| Compound | Symmetry | System | Method | Remark | Formation energy [eV per atom] |
|---|---|---|---|---|---|
| Pt2ZrS6 | C2/m, #12 | 2D form, 1L | r²SCAN+D3(BJ)+SOC | doubtful: it includes the strain energy of another functional's geometry | -0.8 |
| KFr2Cl3 | P-3m1, #164 | - | DFT-r2SCAN | - | -2.2 |
| Pt2HfMgAs2 | I-42d, #122 | - | DFT-HSE06 | doubtful: it includes the strain energy of another functional's geometry | -1.0 |
| Y5N | R-3m, #166 | - | DFT-r2SCAN | - | -0.6 |
| imiterite HgAg2S2 | - | - | DFT-PBEsol | - | -0.1 |
| InAg2NaCl6 | R3, #146 | - | DFT (LDA) | doubtful: it includes the strain energy of another functional's geometry | -1.1 |
| Nb4Pb2Sr2BaO15 | P3m1, #156 | - | DFT-PBEsol | - | -2.7 |
| Ba3La3YO9 | R3 | - | AM05 | doubtful: it includes the strain energy of another functional's geometry | -3.2 |
| Zn3CdSe2Te2 | Amm2, #38 | - | DFT-HSE06 | - | -0.7 |
| Mn2FeAl3 | P4/mmm | - | SevenNet-0 (machine-learned potential) | - | -0.3 |
| SnGe4Se2Te3 | R3m, #160 | - | MS-PBEl | doubtful: it includes the strain energy of another functional's geometry | -0.1 |
| ZrNb2Te6 | C2/m | - | optB86b-vdW | doubtful: it includes the strain energy of another functional's geometry | -0.6 |
| AgRbF2 | R-3m, #166 | - | PBEsol+D3 | doubtful: it includes the strain energy of another functional's geometry | -1.7 |
| Cd5ZnSe3S3 | Pm, #6 | - | DFT-PBEsol | - | -0.6 |
| Rb3As2 | C2/c, #15 | - | DFT-PBEsol | - | -0.3 |
| CoGa2 | Cmcm | - | DFT-PBEsol | - | -0.3 |
| LiBaGaP2 | C2/m | - | DFT (LDA) | doubtful: it includes the strain energy of another functional's geometry | -0.8 |
| Sc4SbTe4 | C2/m, #12 | - | PET-OMat-S (machine-learned potential) | - | -1.2 |
| In4BiLa3O12 | Pm, #6 | - | revTPSS | doubtful: it includes the strain energy of another functional's geometry | -2.3 |
| Al4Te3S | Pm-3m, #221 | - | MS2 | doubtful: it includes the strain energy of another functional's geometry | -0.3 |
| ScYCS | P63mc, #186 | - | r²SCAN+SOC | doubtful: it includes the strain energy of another functional's geometry | -1.6 |
| TiMnSe4 | C2/m | sheet, 1 layer | rev-vdW-DF2 | - | -0.7 |
| RbCsHCl | R3m, #160 | - | DFT-r2SCAN | - | -1.2 |
| Hf5TeSe7 | Cm, #8 | - | DFT-PBEsol | - | -1.2 |